[r2SCANh] ordered Cs0.5Rb0.5YCdN2 (P222) (remark: doubtful: it includes the strain energy of another functional's geometry): ΔE_mix vs. P222 RbYCdN2 and P222 CsYCdN2 = 4.949 meV per atom